DFT results

LDA gives the (110) surface plane of C3Nb4Ta2 (space group C2/m, no. 12) (8.9 Å thick film) a WF of 3.90 eV.

SevenNet-l3i5 (machine-learned potential) predicts that the (11-20) surface plane of AlInPSb (space group R3m, no. 160) (4.3 Å thick film) has a specific surface energy of 0.45 J/m².

PBE+D3(BJ) gives Ga(Sn) in Se4SnTi (space group P2/m, no. 10) (site fraction 1/4) a ΔE_sub of 0.20 eV.

HSE03 predicts that the (11-20) surface plane of As2In3Sb (space group P3m1, no. 156) (8.8 Å thick film) has a CBM depth below vacuum of 3.84 eV.

LDA gives GeO8SiSn2 (space group C2, no. 5) a theoretical band gap of 2.65 eV.

r²SCAN+rVV10 predicts that CNTi2 (space group R-3m, no. 166) has a theoretical band gap of 0.00 eV.

PBEsol gives the (100) surface plane of AgLaOS (space group P4/nmm, no. 129) (12.3 Å thick film) (remark: doubtful: it includes the strain energy of another functional's geometry) a specific surface energy of 1.05 J/m².

PBE gives the (001) surface plane of face-centered cubic Zn (5.8 Å thick film) (remark: doubtful: the k-mesh, or the interpolation on it, may be too coarse) a DOS within ~0.2 eV of E_F of 0.389 states/eV per atom.

r²SCAN predicts that the (010) surface plane of MoTi (space group Cmmm, no. 65) (11.7 Å thick film) has a DOS within ~0.2 eV of E_F of 1.102 states/eV per atom.

In experiments on NiSi2 (Fm-3m), the work function is 5.03 eV. r²SCAN predicts that the (100) surface plane of NiSi2 (space group I4/mcm, no. 140) (5.5 Å thick film) has a WF of 4.91 eV.

PBE predicts that a (110) slab of BeFeNiSi (thickness of about 8 Å, with substitution of the outermost Be by Zn) (remark: doubtful) has a maximum atom-resolved spin moment of 1.075 Bohr magnetons.

MACE-MPA-0 (machine-learned potential) predicts that As substituting for Si in TiGeSi (space group F222) (1 in 12) has a ΔE_sub of -0.02 eV.